{"compound": "gaseous V(tBu)Cl3", "system": "name: (tert-butyl)trichlorovanadium", "method": "ωB97X-D3(BJ)", "V–C distance (center to ligand) [Å]": 1.975, "smallest vanadium–chlorine internuclear separation (central atom to ligand) [Å]": 2.158, "longest V(center)–Cl(ligand) distance [Å]": 2.174, "minimum C-V-Cl angle [deg]": 95, "θ_max(C–V–Cl) [deg]": 114, "smallest Cl–V–Cl bond angle [deg]": 109}